DFT results

hexagonal Fe4GaSb3 [#194] by r2SCAN -> compression modulus 86 GPa
triclinic Hf3O5 [#2] by r2SCAN -> calculated band gap 0.00 eV
(010) monoclinic Sr4Y4Mn2Fe3Zr3O24 surface [#9] by r2SCAN (remark: perhaps lowered by a distortion) -> γ_surf 1.16 J/m2
monoclinic indium orthovanadate [#12] by r2SCAN -> E_f -2.27 eV/atom
tetragonal TlAgHg2Te4 [#121] by r²SCAN+rVV10 -> cell volume per atom 34.6 Å³/atom
tetragonal Pa2AlC2 [#139] by r2SCAN -> compression modulus 160 GPa
tetragonal Mn3Ir [#139] by r2SCAN -> compression modulus 134 GPa
orthorhombic LiCu5Al6Te12 [#17] by HSE06 -> calculated band gap 2.32 eV
triclinic AlB8 [#2] by r2SCAN -> E_f -0.03 eV/atom
monoclinic Mg3TiSe5 [#13] by r²SCAN+rVV10 -> cell volume per atom 21.3 Å³/atom
trigonal CBi2 [#164] by r²SCAN+rVV10 -> magnetic moment per atom 0.00 μB per atom
UCo2B [Cmcm] by r2SCAN -> E_f -0.11 eV/atom